Calculated properties

| compound | symmetry | case | method | remark | result |
|---|---|---|---|---|---|
| cubic Mg4Pd5Sb4 | P-43m | - | r2SCAN+rVV10 | - | density 7.33 g/cm³; energy above competing phases 13 meV/atom; cohesive energy 3.76 eV/atom; states at Fermi level 0.36 per eV per atom |
| orthorhombic Ga2Al3Sb5 | Imm2 | - | r2SCAN+rVV10 | - | shear modulus 33 GPa; Young's modulus 84 GPa |
| tetragonal Ba2FeTaO6(102) surface | P4/mmm | - | r2SCAN+U | - | surface energy 1.17 J/m² |
| orthorhombic SnSO4(100) surface | Pnma | - | r2SCAN meta-GGA | about 1.5 eV less on a face of like energy; the crystal distorts in a learned potential | semilocal ionisation energy 8.31 eV; semilocal electron affinity 3.60 eV |
| tetragonal Al2AsP | P-4m2 | - | HSE06 hybrid DFT | - | calculated band gap 1.91 eV |
| tetragonal TiVO4 | I4_1md | start: r²SCAN+U | spin-polarised G0W0@r2SCAN+U (with r2SCAN+U's spin-orbit coupling added) | - | margin from the conduction edge up to the lowest empty d level by G0W0 from r2SCAN+U with spin-orbit coupling 0.00 eV |
| monoclinic Ga2S3(110) surface | Cc | - | r2SCAN meta-GGA | may be polar | surface energy 0.57 J/m² |
| monoclinic Y10Ga2TeS7 | Pm | - | DFT (PBEsol) | - | density 5.19 g/cm³; energy above competing phases 43 meV/atom; states at Fermi level 0.33 per eV per atom |
| monoclinic K2TiO2(O2) | C2/c | - | HSE06 hybrid DFT | - | calculated least direct gap 5.08 eV |
| hexagonal ErPt | P6_3/mmc | - | DFT (PBEsol) | - | bulk modulus 116 GPa |
| marcasite-type NiSe2 | Pnnm | (101) surface | HSE06, as a correction to r2SCAN+rVV10 | about 0.3 eV more on a face of like energy | ionisation energy by HSE06 5.29 eV; electron affinity by HSE06 at the most stable face 4.00 eV |
| CaSc2O3F | Cmcm | - | DFT (PBEsol) | - | net magnetic moment 0.00 μB per atom |
| trigonal KZr2AsS2 | P-3m1 | - | r2SCAN meta-GGA | - | density 4.52 g/cm³; energy above competing phases 1 meV/atom; cohesive energy 5.11 eV/atom; states at Fermi level 0.26 per eV per atom |
| trigonal ThSi3N | P-3m1 | - | r2SCAN meta-GGA | - | formation energy -0.77 eV per atom |
| orthorhombic AgAu2 | Immm | dilute Po impurity | r2SCAN meta-GGA | - | heat of solution of Po on Au's site 1.02 eV; heat of solution of Po on Au's site at saturation 1.05 eV; change of volume by one atom of Po on Au's site 13.8 Å³; binding energy of Po on Au's site with a vacancy 0.35 eV |
| rhombohedral KBiO3 | R-3c | - | HSE06 hybrid DFT | - | net magnetic moment 0.00 μB per atom |